Computed values

Q: What does r2SCAN give for an In atom (bonded to 6 O; 2.59 Å from the defect) at interstitial H (charge +1; as a hydroxyl; nearest metals Zn at 2.2 Å, In at 2.6 Å, Ga at 2.7 Å, In at 2.8 Å and Ga at 2.9 Å) in InGaZnO4 in the amorphous phase (remark: not checked against measurements; a learned potential made the glass; without the cell's charged background, about 0.2 eV higher per unit of positive charge; with the core hole its sign may differ)?
A: The initial-state In 1s binding-energy shift (relative to its element's mean in the defect-free film) is 0.33 eV and the initial-state In 1s binding-energy shift (relative to the same atom without the defect) is -0.01 eV.